First-principles data

| Compound | Space group | Functional | Remark | Result |
|---|---|---|---|---|
| ordered Ba₁.₅Sr₀.₅RhH₅ | Pmm2 | PET-OMat-S (machine-learned potential) | - | G_VRH 18.20 GPa; VRH Young's modulus 46.55 GPa; largest normal-mode wavenumber at the simulation cell's Brillouin-zone center 1745 cm^-1; ΔH_mix relative to Sr₂RhH₅ (I4mm) and Ba₂RhH₅ (I4mm) 7.227 meV/atom; VRH Poisson's ratio 0.279; longitudinal sound velocity vl (polycrystalline) 3.568 km/s |
| Zn₂MgS₃ | Cmc2₁ | PBEsol | - | G_VRH 26.37 GPa; VRH Young's modulus 70.43 GPa; VRH Poisson's ratio 0.336; longitudinal sound velocity vl (polycrystalline) 5.578 km/s; transverse wave speed cT in a polycrystalline solid 2.775 km/s; Debye temperature (elastic) 339.8 K |
| Ti₂V₂O₇ | P1̄ | PBEsol | - | G_VRH 50.52 GPa; VRH Young's modulus 133.9 GPa; largest atomic spin magnetic moment 1.362 Bohr magnetons; VRH Poisson's ratio 0.325; longitudinal sound velocity vl (polycrystalline) 6.997 km/s; transverse wave speed cT in a polycrystalline solid 3.559 km/s |
| CoRh₄Ir₅ | P4/mmm | PET-OMat-S (machine-learned potential) | - | G_VRH 174.9 GPa; VRH Young's modulus 434.8 GPa; C11 536.6 GPa; C12 121.3 GPa; C13 193.2 GPa; C33 449.8 GPa |
| Ti5Co3Al2 | P4/mmm | PET-OMat-S (machine-learned potential) | - | G_VRH 51.34 GPa; VRH Young's modulus 136.3 GPa; C11 188.9 GPa; C12 92.17 GPa; C13 112.7 GPa; C33 168.9 GPa |
| SrCuZn3 | Cmcm | PET-OMat-S (machine-learned potential) | - | G_VRH 12.20 GPa; VRH Young's modulus 33.80 GPa; VRH Poisson's ratio 0.386; longitudinal sound velocity vl (polycrystalline) 3.381 km/s; transverse wave speed cT in a polycrystalline solid 1.458 km/s; Debye temperature (elastic) 180.4 K |
| In₂Sc₂LuYO | Cmcm | SevenNet-0 (machine-learned potential) | - | G_VRH 21.63 GPa; VRH Young's modulus 59.07 GPa; largest normal-mode wavenumber at the simulation cell's Brillouin-zone center 332.1 cm^-1; ΔH_mix relative to Y₂Sc₂In₂O (I4/mmm) and Lu₂Sc₂In₂O (I4/mmm) -5.652 meV/atom; VRH Poisson's ratio 0.365; longitudinal sound velocity vl (polycrystalline) 4.028 km/s |
| In₂Y₃Sr | Pmc2₁ | PET-OMAD-S (machine-learned potential) | - | G_VRH 22.85 GPa; VRH Young's modulus 57.68 GPa; VRH Poisson's ratio 0.262; longitudinal sound velocity vl (polycrystalline) 3.569 km/s; transverse wave speed cT in a polycrystalline solid 2.026 km/s; Debye temperature (elastic) 218.2 K |
| SnAuSb | P2₁3 | PET-OMat-S (machine-learned potential) | - | G_VRH 15.58 GPa; VRH Young's modulus 43.62 GPa; C11 95.62 GPa; C12 60.71 GPa; C44 14.45 GPa; VRH Poisson's ratio 0.400 |
| Cu₄Y₄O₄SeS₃ | I4mm | MACE-MPA-0+D3(BJ) (machine-learned potential) | - | G_VRH 36.25 GPa; VRH Young's modulus 94.50 GPa; largest normal-mode wavenumber at the simulation cell's Brillouin-zone center 573.5 cm^-1; ΔH_mix relative to YCuOSe (P4/nmm) and YCuOS (P4/nmm) 1.903 meV/atom; VRH Poisson's ratio 0.303; longitudinal sound velocity vl (polycrystalline) 4.695 km/s |
| ordered Sr₀.₅Ca₀.₅Ge₂O₅ | P1 | rigid-ion Morse (force field) | doubtful | G_VRH 50.42 GPa; VRH Young's modulus 134.9 GPa; largest normal-mode wavenumber at the simulation cell's Brillouin-zone center 917.4 cm^-1; ΔH_mix relative to CaGe₂O₅ (P1̄) and SrGe₂O₅ (P1̄) 0.155 meV/atom; VRH Poisson's ratio 0.338; longitudinal sound velocity vl (polycrystalline) 6.445 km/s |
| ordered Sc₃Sn₀.₅Ge₀.₅S₂ | C2/m | PET-OMat-S (machine-learned potential) | - | G_VRH 33.42 GPa; VRH Young's modulus 88.67 GPa; largest normal-mode wavenumber at the simulation cell's Brillouin-zone center 322.7 cm^-1; ΔH_mix relative to Sc₃GeS₂ (P3̄m1) and Sc₃SnS₂ (P3̄m1) 26.69 meV/atom; VRH Poisson's ratio 0.327; longitudinal sound velocity vl (polycrystalline) 5.561 km/s |
| Hg₃SSe₂ | Cmc2₁ | Stillinger-Weber (force field) | - | G_VRH 20.47 GPa; VRH Young's modulus 54.82 GPa; VRH Poisson's ratio 0.339; longitudinal sound velocity vl (polycrystalline) 3.222 km/s; transverse wave speed cT in a polycrystalline solid 1.591 km/s; Debye temperature (elastic) 177.1 K |
| Hf2ZrPt3Al3 | Amm2 | PBEsol+SOC | - | G_VRH 49.19 GPa; VRH Young's modulus 134.8 GPa; largest normal-mode wavenumber at the simulation cell's Brillouin-zone center 354.2 cm^-1; VRH Poisson's ratio 0.370; longitudinal sound velocity vl (polycrystalline) 4.465 km/s; transverse wave speed cT in a polycrystalline solid 2.029 km/s |
| NbLi₃O₄ | Pmn2₁ | PBEsol | - | G_VRH 23.97 GPa; VRH Young's modulus 62.94 GPa; VRH Poisson's ratio 0.313; longitudinal sound velocity vl (polycrystalline) 5.150 km/s; transverse wave speed cT in a polycrystalline solid 2.686 km/s; Debye temperature (elastic) 401.0 K |
| Hg₂SiS₄ | I4̄2m | PET-OMat-S (machine-learned potential) | - | G_VRH 12.55 GPa; VRH Young's modulus 33.16 GPa; C11 38.52 GPa; C12 23.03 GPa; C13 28.54 GPa; C33 45.45 GPa |
| KYTe4 | P4/nbm | HSE06 | - | G_VRH 17.14 GPa; VRH Young's modulus 42.73 GPa; C11 63.99 GPa; C12 38.93 GPa; C13 9.35 GPa; C33 34.81 GPa |
| InAl3BAs5 | R3m | PET-OMAD-S (machine-learned potential) | - | G_VRH 34.57 GPa; VRH Young's modulus 89.05 GPa; C11 114.9 GPa; C12 47.56 GPa; C13 38.66 GPa; C33 153.9 GPa |
| ordered Rb₀.₅Cs₀.₅Au₂As₀.₇₅P₀.₂₅ | C222 | PET-OMAD-S (machine-learned potential) | doubtful: it relaxed to a cell whose proportions differ from the given one's by over 8% | G_VRH 4.67 GPa; VRH Young's modulus 13.38 GPa; largest normal-mode wavenumber at the simulation cell's Brillouin-zone center 436.7 cm^-1; ΔH_mix relative to RbCsAu₄P₂ (I4̄m2) and RbCsAu₄As₂ (I4̄m2) 2.791 meV/atom; VRH Poisson's ratio 0.433; longitudinal sound velocity vl (polycrystalline) 2.311 km/s |
| Sn₂Au₂Sr₃ | C2/m | PET-OMat-S (machine-learned potential) | - | G_VRH 17.90 GPa; VRH Young's modulus 46.37 GPa; VRH Poisson's ratio 0.295; longitudinal sound velocity vl (polycrystalline) 3.024 km/s; transverse wave speed cT in a polycrystalline solid 1.630 km/s; Debye temperature (elastic) 171.6 K |
| Al₃FeSc₄ | P4/mmm | SevenNet-0 (machine-learned potential) | - | G_VRH 19.77 GPa; VRH Young's modulus 55.00 GPa; C11 109.8 GPa; C12 71.15 GPa; C13 77.50 GPa; C33 89.30 GPa |
| Cu₂NiBa | R3̄m | PET-OMat-S (machine-learned potential) | - | G_VRH 19.58 GPa; VRH Young's modulus 52.37 GPa; C11 119.2 GPa; C12 47.83 GPa; C13 23.06 GPa; C33 76.32 GPa |
| Rb₃TeF | Pm3̄m | PBEsol | - | G_VRH 12.83 GPa; VRH Young's modulus 31.79 GPa; C11 41.43 GPa; C12 9.77 GPa; C44 11.14 GPa; VRH Poisson's ratio 0.239 |
| MnPbAg₂Cl₆ | R3̄ | HISS | - | G_VRH 9.49 GPa; VRH Young's modulus 26.05 GPa; C11 53.27 GPa; C12 30.83 GPa; C13 26.60 GPa; C33 38.84 GPa |